First-principles data

compound, case, functional, remark, ω_harm [cm^-1], harmonic frequency of the deuterated isotopologue (D replacing H) [cm^-1]
(101)-oriented alpha-cristobalite SiO₂ with 4.9 Q3 Si-OH surface sites per nm², "band of the O-H stretch of weakly hydrogen-bonded OH bonded to B (one mode per cell) at the reacting site before the step B-O-H* + HfCl4 → B-O-HfCl3* + HCl (earlier: BCl3 binds at O-H and loses Cl as HCl, then H2O replaces the grafted group's Cl with OH, releasing HCl (twice)), cell covering 1.6 square nanometres", r²SCAN+rVV10, such values missed their lab check in r2SCAN+rVV10, 3730, 2715